crystal	case	functional	remark	result
amorphous SiO2 surface bearing 4.1 OH per square nanometre	etch step (*O)2SiF2 + HF(g) + H2O(g) → (*O)SiF3 + *OH + H2O(g) (HF breaking the Si-O back bond, with H2O as the proton's relay; once the site has reacted with 1 HF), initial bond lengths at one Si site: Si–F 1.57 and 1.57 Å, Si–O 1.61 and 1.61 Å, cell area 1.45 nm²	r2SCAN+rVV10	one patch of a glass that a learned potential made; one site of one small amorphous model; the surface is metastable, as it has a lower form	new silicon–fluorine bond length in the product 1.58 Å; new oxygen–hydrogen bond length in the product 0.96 Å
Si(100)-(2×1) passivated with one H per dimer atom (two per dimer)	etch step (*Si)2SiF2 + HF(g) + NH3(g) → (*Si)SiF3 + *SiH + NH3(g) (HF breaking the Si-Si back bond, with NH3 as the proton's relay; once the site has reacted with 1 HF), 1.18 nm² supercell	r2SCAN+rVV10	-	new silicon–fluorine bond length in the product 1.59 Å; new silicon–hydrogen bond length in the product 1.49 Å